Simulation summary

When adsorbed CHC(CH)CH on silicon-terminated MoSi2(10-11) (hexagonal polymorph) is calculated with rev-vdW-DF2, the shortest adsorbate-to-substrate C–Si bond distance is 1.84 Å, the shortest adsorbate-to-substrate C–Mo bond distance is 2.31 Å, the longest carbon-hydrogen bond length in the adsorbate is 1.10 Å and the maximum C-C bond length within the adsorbate is 1.49 Å.